First-principles data

Compound	Space group	System	Theory	Remark	Result	measured
Pb3RuFe2O9	P4/mmm	-	SevenNet-0 (machine-learned potential)	-	V/N 12.7 Å3/atom	-
tetragonal YV2Al4	I4/mmm	-	r2SCAN	-	V/N 16.7 Å3/atom	-
Fr3YLu2S6	C2/m	at 1 GPa	DD-r2SCANH	-	computed band-gap energy 3.65 eV	-
MoCu3S4	P-43m	on the lattice of MoCu3Se4	r2SCAN	-	computed band-gap energy 0.00 eV	-
trigonal Ag4In3Sn2Sb	P3m1	-	PBEsol	-	near-Fermi-level density of states (DOS, window half-width ≈ 0.2 eV) 0.375 states/eV per atom	-
K2NiF4-type Ca2SiO4	I4/mmm	at 8 GPa	rMS-RPBEl	-	directionally averaged hole effective mass (harmonic mean) 1.066 m_e	-
Ga2AlAs3	I-4m2	+2.4% biaxial strain in the (001) plane, other dimensions held	GW (G0W0@PBE)	-	computed band-gap energy 1.23 eV	-
tetragonal ordered AlSb0.5P0.5	I-42d	-	TPSS	-	median energy of optical transitions 4.162 eV	-
NpNi2	R-3m	+0.5% uniaxial strain along [0001]	PBEsol	-	magnetic moment 0.00 μ_B/atom	unstrained NpNi2 (Fd-3m): saturation moment per atom = 0.4 μB
tetragonal Co6ZnGe	P4/mmm	ferromagnetic	HSE06	-	near-Fermi-level density of states (DOS, window half-width ≈ 0.2 eV) 0.404 states/eV per atom; electron spin polarization in an energy window around EF -43.31 %; maximum local spin moment 2.224 μ_B	-
CsRbCd2SbP	P-3m1	-	PBEsol	-	GH 15.42 GPa; isotropic Young's modulus in the Voigt–Reuss–Hill (VRH) scheme 38.63 GPa; C11 69.06 GPa; C12 30.99 GPa; C13 8.59 GPa; C33 29.92 GPa	-
In2O3	C2/m	-	PBEsol	-	mean first-shell distance at the In site 2.257 Å	-
tetragonal Rb3NbO4	I-42m	-	PBEsol	-	conduction-band effective mass 0.57 m_e	-
tetragonal K2HfBr5I	I4mm	-	r2SCAN+rVV10	doubtful	conduction-band effective mass 1.14 m_e	-
triclinic Na2MgZrSeS3	P1	-	HSE06	-	mass density 3.353 g/cm³; mean NN distance 2.651 Å; lattice constant a 7.592 Å; b-axis length 7.594 Å; lattice parameter c 7.983 Å	-
rhombohedral CsCl3	R-3m	-	PBEsol	-	V/N 47.6 Å3/atom	-